Within ωB97M-V without VV10//ωB97X-D3(BJ), gaseous TeI3 (name: tellurium triiodide) (remark: not checked against measurements) is found to have a static isotropic electronic polarizability α_iso of 25.6 Å³.
The etch step *W + *Br → WBr(g) (the W is an adatom, and takes Br from the terrace) on W(110) with 0.9 Br/nm² on the terrace (1.13 nm² surface cell) was studied in r2SCAN+rVV10 (remark: not checked against measurements; a higher saddle may lie on the way), where its energy barrier equals 0.48 eV and its reverse barrier from the adsorbed products equals 0.12 eV.
Within r2SCAN on HSE06 geometries, silicon-site phosphorus in sinoite (disilicon dinitride oxide) (charge 0, spin 1/2, about C1 symmetry, nucleus: P with 1 O at 1.69 Å and 3 N at 1.70 to 1.81 Å, part of the defect and with the most spin) (remark: this charge is never the stable one) is found to have a site spin magnetisation (Voronoi-cell integration) of 0.464 electrons.
the aqueous cleavage of the Si-Si bond of SiH2(OH)-SiH2PH2 (a cluster model of phosphorus-doped silicon) by OH⁻ (with 3 extra explicit water molecules and 1 M etchant, via an associative route) was studied in DLPNO-CCSD(T)/CBS//B3LYP-D4 plus ωB97M-V/SMD solvation (remark: this method missed its lab check; the change with temperature is unreliable), where its log10(k_Eyring/s⁻¹) per bond at 80 °C with 1 mol/L etchant equals 3.6.
the gas-phase dissociative electron attachment e⁻ + BuPO3H2 → CH3CH2CH2CH2PO2OH + H⁻ (parent molecule: butylphosphonic acid) was studied in PBE0-D3(BJ)//ωB97X-D3(BJ) (remark: not checked against measurements), where its thermodynamic energy threshold E_thr at 0 K equals 4.01 eV.
Within r2SCAN+rVV10//rev-vdW-DF2, the reaction C2H6* → 2 CH3* on Si-terminated PtSi(011) (axes b < a < c) (remark: the same calculation in rev-vdW-DF2 missed its lab check) is found to have an intrinsic activation energy of the surface step, from the adsorbed reactant of 1.79 eV and a saddle-point energy with respect to the gaseous reactant of 1.53 eV.
Within HSE, In and La co-doped wurtzite AlN (12.5% and 12.5% of cation sites, respectively) (σ = 0, single SQS configuration, Al36In6La6N48) (remark: the same calculation in r2SCAN+rVV10 missed its lab check) is found to have a kt² of 6.5 %.
the gas-phase abstraction Ir(acac)(cod) + H → Ir(CH3C(O)CHC(CH2)O)(cod) + H2 (acac: acetylacetonate, cod: 1,5-cyclooctadiene) was studied in ωB97M-V//ωB97X-D3(BJ), where its Eckart κ(T) for the highest transition state at T = 100 °C equals 4.7, its Eckart κ(T) for the highest transition state at T = 200 °C equals 2.6, its Eckart κ(T) for the highest transition state at T = 300 °C equals 1.9 and its Eckart κ(T) for the highest transition state at T = 400 °C equals 1.6.
single Ti atom on freestanding single-vacancy (SV) graphene, one C atom removed was studied in RPBE on r2SCAN+rVV10 geometries (remark: not checked against measurements; leaving the opening costs more), where its Eb for penetration through the sheet, from the landing site equals 3.61 eV.
Within optB88-vdW//r2SCAN+rVV10, the reaction C3H9Si* + H2O → C3H10OSi + H* at a full inhibitor layer of (dimethylamino)trimethylsilane (bound by SiMe3(NMe2) + H* → SiC3H9* + C2H7N; 3.4 per nm²) on amorphous TiO2 with 4.1 OH/nm² (1.46 nm² supercell) (remark: r2SCAN+rVV10 missed its lab check on layers' densities and losses; one patch of a glass that a learned potential made) is found to have a reaction barrier from the adsorbed state of 1.23 eV, an ETS relative to the separated reactants of 0.78 eV, an adsorbed-product state energy with respect to the isolated reactants of -0.39 eV, a ΔE_rxn (separated reactants → separated products) of 0.79 eV and an E_des of the gaseous product of 1.18 eV.
Within LAK on r2SCAN geometries, an O atom (bonded to 3 In and 1 Ga; 3.79 Å from the defect) at interstitial H (charge -1; as a hydroxyl; nearest metals Ga at 2.3 Å, In at 2.4 Å, Zn at 2.7 Å, In at 2.7 Å and Zn at 2.8 Å) in amorphous 2:1:2 indium-gallium-zinc oxide (remark: such values missed their lab check; a learned potential made the glass; it may ionize in a larger cell; metals trap two of the electrons, and in HSE06 such forms are almost never as stable as charge +1) is found to have a ¹⁷O C_Q of 2.28 MHz.
the decomposition of the MoF adsorbate to Mo and F adatoms on silicon-terminated Mo3Si(110) was studied in optB88-vdW//rev-vdW-DF2 (remark: the same calculation in rev-vdW-DF2 missed its lab check; the saddle has no imaginary mode on a rigid slab; an earlier saddle may be higher), where its intrinsic activation energy of the surface step, from the adsorbed reactant equals 1.01 eV.
One N2 molecule in Si27C18O45H54 supercell representing low-k OSG (SiCOH) with 2 terminal methyls per 3 Si (guest stationary in the most stable position of one cell, its centre 2.82 Å from the nearest atom of the empty glass, nearest guest–host pair N–H at 2.68 Å) was studied in r2SCAN+rVV10 (remark: the glass is a bond-switching model), where its harmonic vibrational frequency of the guest's highest mode with the glass atoms frozen equals 2490 cm^-1, its 2nd highest harmonic frequency from the guest-only partial Hessian equals 110 cm^-1, its 3rd highest harmonic normal-mode frequency of the gas species with the glass network fixed equals 90 cm^-1, its 4th highest guest harmonic frequency in the frozen-host approximation equals 80 cm^-1, its 5th highest guest harmonic frequency in the frozen-host approximation equals 80 cm^-1 and its 6th highest guest harmonic frequency in the frozen-host approximation equals 50 cm^-1.
Within CCSD(T)//ωB97X-D3(BJ), gaseous RuMe3 (name: trimethylruthenium) (remark: not checked against measurements) is found to have an IP_vert of 7.49 eV, an adiabatic ionization energy of 7.37 eV, an EA_v of 0.92 eV, an adiabatic electron affinity of 1.02 eV and an anion vertical electron detachment energy (VEDE) of 1.00 eV.
Within HSE, an O vacancy filled by one H in amorphous In-Ga-Zn oxide, In:Ga:Zn atomic ratio 1:3:6 (averaged over sites, EF = CBM, ½O2 and ½H2 references) (remark: a learned potential made the glass; not checked against measurements; some of its traps are shallow in r2SCAN, and may ionise in a larger cell) is found to have a formation energy in charge state -1 of 4.36 eV.
Interstitial H next to interstitial H in monoclinic HfO2 (P21/c) (net spin 1 μB at charge -1 and 0 μB at charge -2, in a metastable form at charge -2) was studied in DD-r2SCAN (remark: one charge is never the lowest (negative U); the pair isn't bound at some charges; such values missed their lab check), where its vertical optical ionization energy, electron to the conduction band, initial charge state -2 equals 4.90 eV.
Substitutional As on the Si site at the I3 (T2) (0001) stacking fault in hexagonal silicon (P6_3/mmc, #194) (q = +1, with respect to the same defect in the bulk) was studied in HSE06 on r2SCAN geometries (VASP) (remark: not checked against measurements), where its E_seg (hexagonal stacking, 1.2 Å from the fault midplane) equals -0.021 eV and its E_seg (cubic stacking, 2.0 Å from the fault midplane) equals 0.007 eV.
Within ωB97X-D3(BJ), gaseous Ge(OH)(OtBu) (name: (tert-butoxo)(hydroxo)germanium) is found to have a shortest central atom–ligand distance d(Ge–O) of 1.779 angstrom, a maximum centre-to-ligand Ge–O distance of 1.793 angstrom and an O–Ge–O valence angle of 94 °.
Within rev-vdW-DF2, ZnMe2 adsorbed on TiN(111), with a full layer of NH in the places of the next N (adsorbed as the whole molecule, 1.08 per square nanometre) (remark: not checked against measurements; an idealized termination) is found to have an energy of adsorption, negative when adsorption is favorable of -0.35 eV.
Within PBEsol on HSE06 geometries, hafnium-site antimony in monoclinic HZO (Pc, #7) (polar orthorhombic phase, Hf and Zr in alternate (001) planes, charge -2, spin 1/2, about C1 symmetry, nucleus: Zr with 7 O at 2.08 to 2.29 Å, 3.33 Å from the atom with the most spin) (remark: not checked against measurements; this charge is never the stable one; a lower, rearranged state exists) is found to have an e²qQ/h (⁹¹Zr) of 23.4 MHz.
Within transition-state theory on optB88-vdW//r2SCAN+rVV10, the reaction Hf(OtBu)4 → C16H35HfO4* + H* (by C-H scission; Hf(OtBu)4 = tetrakis(tert-butoxo)hafnium) on clean Pt(111) (10 Pa gas pressure, 1.67 nm² cell) (remark: r2SCAN+rVV10 missed its lab check on sticking probabilities; its electronic state is in doubt) is found to have an activation energy for reaction out of the adsorbed state from the Arrhenius equation at 250 °C of 0.74 eV, a log10 of the rate constant from the adsorbed state in s⁻¹ at 250 °C of 5.8, a log kb (base 10, backward reaction, s⁻¹) at 250 °C of 5.9 and a log10 of the reaction probability at 250 °C of 0.0.
Within HSE, polar Pca2₁ HfO2 with cation-site Sc and anion-site F fractions of 3.12% and 1.56% respectively (σ = 0, single SQS configuration, Hf31ScO63F) (remark: not checked against measurements) is found to have a calculated band-gap energy (counting any defect levels) of 6.10 eV.
Within HSE, a defect pair of oxygen-site carbon and oxygen-site nitrogen in alpha-aluminum oxide (charge +1, spin 1, about C1 symmetry, nucleus: N with 1 C at 1.37 Å and 3 Al at 1.90 to 2.05 Å, part of the defect, 1.37 Å from the atom with the most spin) (remark: the ground state is unsure) is found to have a Np↑ − Np↓ in the atom's PAW sphere of 0.230 electrons.
One Kr atom in fluorinated silicate glass (SiOF) containing 7 at.% F (Si36F8O68 cell) (in the limiting constriction of one cell, whose centre lies 2.34 Å from the nearest atom of the undistorted network, shortest contact 2.87 Å for Kr···F) was studied in transition-state theory on r2SCAN+rVV10 (remark: not checked against measurements; the glass is a bond-switching model; may hold only below about 10^5 Pa; uncertain by an order of magnitude or more; a real film may be far more permeable), where its log10 permeability coefficient (mol m⁻¹ s⁻¹ Pa⁻¹) for that cell at 25 °C, dilute gas equals -22.5.